DFT results

r2SCAN+rVV10 gives the reaction B-N + HCl → B-Cl + H-N of one molecule with one B-N bond in sp²-bonded amorphous BN (product, from one representative scissile bond (1.46 Å) with the attacked B centre bound to 3 N and the leaving-group N bound to 3 B at 121° and 129° to the scissile bond) (remark: the glass is a bond-switching model; the molecule splits at another bond first) a net Bader charge of the boron atom under attack of 2.22 e, a Bader effective charge of the departing N atom of -1.91 e, a QTAIM charge of the molecule's Cl atom of -0.73 e and a net Bader charge on the transferring H of 0.40 e.